First-principles data

At the r²SCAN+rVV10 level, the etch step *ReO3 + *F → ReO3F(g) (the Re is an adatom, and takes F from the terrace) on Re(0001) with 3.8 F per nm² on its terrace (1.05 nm² cell) shows a zero-point correction to the reaction energy to the separated products of 0.01 eV. At the LAK on r²SCAN geometries level, a Zn atom (bonded to 4 O; 3.95 Å from the defect) at an O vacancy (charge 0; the missing O was bonded to 2 In, 1 Ga and 1 Zn; nearest metals Zn at 1.5 Å, In at 1.9 Å, Ga at 2.1 Å, In at 3.0 Å and Ga at 3.6 Å) in a-InGaZnO4 (cooling rate 3 K/ps) (remark: such values missed their lab check; a learned potential made the glass; includes a lasting rearrangement of the glass) shows a ⁶⁷Zn quadrupole coupling constant (C_Q) of -25.6 MHz. At the LDA level, charge-compensated Zn-doped tetragonal Hf0.5Zr0.5O2 (P42/nmc) with Zn on 3.12% of cation sites and vacancies on 1.56% of O sites (clamped to the polar phase's (001) plane at 0% biaxial strain, in its own lowest orientation, one quasi-random Zr16Hf15ZnO63 cell) (remark: not checked against measurements) shows a min(apc, bpc, cpc) of 4.995 Å, a middle pseudocubic lattice parameter of 5.014 Å and a longest edge of the pseudocubic cell of 5.190 Å. According to B2GP-PLYP-D3(BJ)//ωB97X-D3(BJ), CF3CH2 → CF3 + CH2 (gas phase) (parent molecule: 2,2,2-trifluoroethyl radical) (remark: not checked against measurements) has a bond dissociation energy (BDE) at 0 K of 4.51 eV. At the DD-r²SCAN level, Si on Hf's site next to a vacancy of O in monoclinic HfO2 (P21/c) (in its lowest form at each charge) (remark: not checked against measurements) shows a defect relaxation volume in charge state +2 at EF = E_VBM of -2.6 Å3, a relaxation volume at charge +2, Fermi level at the bottom of the conduction band of -0.1 Å3, a ∂E^f/∂ε_biax, (001) plane, tensile ε > 0, q = +2, EF = VBM of 193 meV/% and a dE^f/dε under [100] uniaxial tension, charge state +2, EF = EV of 84 meV/%. According to transition-state theory on rev-vdW-DF2//r²SCAN+rVV10 (no better than guessing on published processes), the initial uptake of MoO2Cl2 after the inhibitor butyltrihydroxysilane (100 Pa; a full layer wherever it stays) on bare TiN(100) versus amorphous Al2O3 with 7.2 OH per nm² (precursor at 10 Pa) (remark: this method missed its lab check on sticking probabilities; first steps on ideal surfaces, not a film's selectivity; one patch of a glass that a learned potential made; the limits are for a further step that takes 1 s or no time; the slab has a lower form; this approach missed its lab check on selectivity; uptake on Al2O3 may be too high; uptake on TiN(100) is rough) has a lower bound of log10 of the TiN(100)-to-Al2O3 uptake-rate ratio at 250 °C of -34.5 and a log10 of the TiN(100)/Al2O3 uptake rate ratio, upper limit, at 250 °C of -22.1. At the DD-RSH-CAM level, substitutional nickel on the zirconium site (Ni_Zr) in zirconia (P4_2/nmc) (remark: less sure for a partly filled d or f shell; an unsure finite-size correction; this method missed its lab check) shows a (6+/5+) level relative to the valence band maximum of 1.03 eV and a (6+/5+) level's depth below the conduction band minimum of 5.63 eV. According to PBE0-D3(BJ)//ωB97X-D3(BJ), the gas-phase dissociative ionization e⁻ + BBr3(OMe2) → BBr2(OMe2)⁺ + Br + 2 e⁻ (remark: not checked against measurements) has a thermochemical threshold Eth(0 K) of 9.40 eV. At the binary-encounter-Bethe (BEB) theory on Hartree-Fock orbitals with an ωB97M-V threshold level, gaseous MoF5(NCO) (name: pentafluoro(isocyanato)molybdenum) (remark: not checked against measurements; Hartree-Fock's electronic state may differ from DFT's) shows a total ionisation cross section σ_ion for 15 eV electrons of 0.319 Å², a total ionisation cross section σ_ion for 20 eV electrons of 1.12 Å², a total ionisation cross section σ_ion for 30 eV electrons of 4.50 Å², a total ionisation cross section σ_ion for 50 eV electrons of 8.53 Å², a total ionisation cross section σ_ion for 70 eV electrons of 10.4 Å² and a total ionisation cross section σ_ion for 100 eV electrons of 11.3 Å². At the harmonic transition-state theory on RPBE//rev-vdW-DF2 level, SiH2N(C(CH3)(NCH3))(CH3)* → SiHN(C(CH3)(NCH3))(CH3)* + H* on the Si-terminated NiSi2(111) surface shows a log10 k_fwd (s⁻¹) at 200 °C of 7.2, a log10 k_fwd (s⁻¹) at 300 °C of 8.1, a log10 k_fwd (s⁻¹) at 400 °C of 8.8 and a lg(k_rev/s⁻¹) at 300 °C, site-normalised, unit coverages of 8.1. According to r²SCAN on r²SCAN+rVV10 geometries, an N atom (bonded to 2 C and Hf, and to Mo of the surface; one of 3 alike) of intact adsorbed HfCp(NMe2)3 on bare Mo(110) slab (coverage 0.89 per nm²) has a N Bader charge (ground state) of -1.27 e, a net Bader charge of the core-ionized nitrogen atom, core-hole charge included of -1.22 e, a Bader electrons gained by the adsorbate upon core-hole creation (overestimates the charge transfer) of 0.64 and a max–min spread in initial-state N 1s chemical shifts among like atoms of 0.15 eV. At the HSE06 (relaxed in HSE06) level, one F atom replacing one O atom in amorphous In-Ga-Zn oxide (In:Ga:Zn atomic ratio 1:3:6) (mean over sites) (remark: a learned potential made the glass; not checked against measurements) shows an incorporation energy of ½F2 into the O vacancy (initial charge 0, final charge +1, Fermi energy at the CBM, negative if exothermic) of -4.09 eV and an incorporation energy of ½F2 into the O vacancy (initial charge +2, final charge +1, Fermi energy at the CBM, negative if exothermic) of -4.61 eV. At the HSE06 level, a monovacancy (V_C) in cubic diamond (carbon) (in its lowest form at each charge) shows a defect relaxation volume in charge state +1 at EF = E_VBM of 0.7 Å3, a relaxation volume at charge +1, Fermi level at the bottom of the conduction band of 1.5 Å3, a lowest (most negative or least positive) strain derivative of the formation energy among defect orientations, (001) biaxial tension, charge state +1, Fermi level at the valence band maximum of -71 meV/%, a (dE_f/dε_∥)_max over orientations, (001) biaxial strain, tension positive, q = +1, EF = E_VBM of -15 meV/%, a minimum ∂E_form/∂ε over orientations, uniaxial tension along [110] with lateral relaxation, charge state +1, Fermi level at Ev of -77 meV/% and a max ∂E_form/∂ε for [110] uniaxial stress, tension positive, maximum taken over orientations, charge state q = +1, εF = VBM of 6 meV/%. According to PBEsol, (Zn + F)-doped rutile TiO2 (8-f.u. cell, 1 Ti replaced with Zn, 2 O replaced with F) (lowest arrangement found, stress-free, space group C2/m, the ideal rutile cell's axes a ≤ b) (remark: not checked against measurements) has a lattice constant a of 4.624 Å, a b of 4.624 Å, a c of 2.955 Å, a volume per f.u. of 31.58 Å3 and a maximum angular distortion of the unit cell from 90° of 1.6 °. According to HSE06, indium-doped wurtzite AlN (50% of cation sites) (stress-free, one quasi-random Al24In24N48 cell) has a c-axis longitudinal speed of sound under open-circuit conditions of 7.61 km s⁻¹. According to r²SCAN, a Zn atom (bonded to 4 O; 3.58 Å from the defect) at an O vacancy holding one H (charge +1; as H on metal; the missing O was bonded to 1 In, 1 Ga and 2 Zn; nearest metals Zn at 1.6 Å, In at 2.0 Å, Ga at 2.5 Å, Zn at 3.1 Å and Zn at 3.3 Å) in amorphous InGaZnO_x (In/Ga/Zn molar ratio 1/1/2) (remark: such values missed their lab check; a learned potential made the glass; includes a lasting rearrangement of the glass) has a ⁶⁷Zn quadrupole coupling constant (C_Q) of 16.9 MHz and a ηQ of 0.62. According to HSE06 ΔSCF on r²SCAN+rVV10 geometries, a Hf atom (in H2HfI2N; bonded to N and 2 I, and to 2 O of the surface) of the adsorbed product of the step O-HfI3* + NH3 → O-HfI2(NH2)* + HI (earlier: HfI4 binds at O-H and loses I as HI) on α-cristobalite SiO2(101) with 4.9 single silanols per nm² (coverage 0.61 per nm²) (remark: not checked against measurements; the product may have lower forms; less sure for a transition metal in a compound) has a Hf 4f7/2 CLS relative to Hf coordinated to 4 I in an isolated HfI4 molecule of -0.59 eV. At the HSE06 ΔSCF level, a Ga atom (bonded to 1 H at 1.54 Å and 3 N at 1.97 to 1.98 Å; 0.9 Å into the Al0.25Ga0.75N from the interface at the Ga face (0001) of Al0.25Ga0.75N) in a stack of (0001) Al0.25Ga0.75N capped with Al2O3 (remark: atoms' shifts narrowly missed their lab check; one small model of the interface; the glass has partly ordered) shows a core-level shift (CLS) of Ga 2p from its mean binding energy at interior sites of the Al0.25Ga0.75N of -0.21 eV. According to RPBE + transition-state theory with r²SCAN vibrations, the Lu vacancy on Lu-terminated CrB-type LuSi(010) (ideal cut, lowest-energy termination) (remark: the same calculation in r2SCAN missed its lab check on pure metals' adatoms; uses lower magnetic states in which it wasn't relaxed; this ideal face wouldn't be stable in equilibrium) has a log₁₀(D∥ / cm² s⁻¹) of the defect at 300 °C, parallel to [001] of -24.2, a lg(δD) for surface mass transport parallel to [001], δD in cm³/s, T = 100 °C, stoichiometric crystal of -48.4, a lg(δD) for surface mass transport parallel to [001], δD in cm³/s, T = 300 °C, stoichiometric crystal of -34.7 and a lg(δD) for surface mass transport parallel to [001], δD in cm³/s, T = 400 °C, stoichiometric crystal of -30.9. At the r²SCAN on r²SCAN+rVV10 geometries level, a slab model of the tetragonal Hf0.5Zr0.5O2 (001) surface (P42/nmc, free-standing, 6 cation layers) (indexed on a 3.6 × 3.6 × 5.2 Å cell, Hf and Zr in alternate planes, in-plane lattice relaxed, with areas as cut, bare) (remark: not checked against measurements) shows an energy of the uncleaved crystal above the bulk monoclinic phase (space group P21/c) of 113.7 meV per cation. At the r²SCAN level, a Ga atom (bonded to 5 O; to 4 O without the defect; 3.41 Å from the defect) at an O vacancy holding two H (charge 0; as two H on metals; the missing O was bonded to 3 Ga; nearest metals Ga at 1.6 Å, Ga at 1.8 Å, Ga at 2.7 Å, Ga at 2.8 Å and Ga at 3.4 Å) in am-Ga2O3 (remark: not checked against measurements; a learned potential made the glass; with the core hole its sign may differ) shows a Ga 1s binding energy shift in the initial-state approximation, relative to the Ga mean in the pristine film of -0.30 eV and an initial-state Ga 1s core-level shift (CLS) from the same atom's binding energy in the pristine structure of -0.14 eV. At the r²SCAN level, an In atom (bonded to 5 O; 2.54 Å from the defect) at interstitial H (charge +1; as a hydroxyl; nearest metals In at 2.5 Å, In at 2.5 Å, In at 2.7 Å, In at 2.8 Å and In at 2.9 Å) in amorphous In2O3 (remark: not checked against measurements; a learned potential made the glass; without the cell's charged background, about 0.2 eV higher per unit of positive charge; with the core hole its sign may differ) shows an In 1s binding energy shift in the initial-state approximation, relative to the In mean in the pristine film of -0.13 eV and an initial-state In 1s core-level shift (CLS) from the same atom's binding energy in the pristine structure of 0.17 eV. According to r²SCAN with semicore states, a Ga atom (bonded to 4 O at 1.80 to 1.95 Å) in amorphous In-Ga-Zn oxide (In:Ga:Zn = 2:3:1) (defect-free, quenched sample 1) (remark: such values missed their lab check; a learned potential made the glass) has a C_Q(⁷¹Ga) of 21.8 MHz. According to PBEsol, L12 MgAg3 (Pm-3m) (r2SCAN structure) has a G/A (ballistic) across (001) of 0.827 ×10¹⁵ S/m², a G/A (ballistic) across (110) of 0.891 ×10¹⁵ S/m² and a G/A (ballistic) across (111) of 0.873 ×10¹⁵ S/m².